Computed values

Q: What does ωB97M-V/SMD//B3LYP-D4 with no outer waters give for the aqueous species Ce(C3H2O4)(H2O)8⁺ (tricapped trigonal prismatic, doublet, ligand bound by 1 carboxyl O; ligand, in any protonation state: malonate)?
A: The Wiberg bond order from Ce to the ligand's carboxyl O is 0.41, the lowest Wiberg bond order from Ce to water is 0.26 and the highest Wiberg bond order from Ce to water is 0.31.